formula; symmetry; case; method; vacuum work function [eV]
(010)-oriented Hf₂ZrTiN₂ surface; Amm2, No. 38; 3.7-Å-thick slab; DFT (PBEsol); 3.8